BaPdSn2 in R-3m, rhombohedral
functional: HSE06 hybrid DFT
calculated band gap: 0.00 eV

ordered SrTe0.25Se0.75 in Pmmm, orthorhombic
functional: mTASK
calculated band gap: 3.87 eV

Ga2Al3N3P2 in R3m, at 2.5 GPa
functional: HSE06 hybrid DFT
calculated band gap: 0.00 eV

lead(IV) sulfide in Pbcn, orthorhombic
functional: HSE06 hybrid DFT
calculated band gap: 1.02 eV